Simulation summary

According to PBEsol ΔSCF on r2SCAN+rVV10 geometries, a surface Al atom (bonded to 3 O, and to C of the adsorbate; 0.3 Å above the adsorbate-free surface's top heavy atom) beside reacted CF2 (split into CF (on Al and O) and F (on Al)) on bare α-Al2O3(0001) (coverage 0.73 per nm²) (remark: its lab check passed, but had no case like this; other products may be lower) has a core-level Al 2p3/2 binding-energy shift (relative to the substrate's own line) of 0.29 eV.